Formula	Space group	Case	Functional	Phonon frequency at which cumulative κ_lat reaches 50% of the total [cm^-1]	Phonon frequency at which cumulative κ_lat reaches 90% of the total [cm^-1]
ZnFeAlO4	Imma	at 300 K	r2SCAN+U	78	220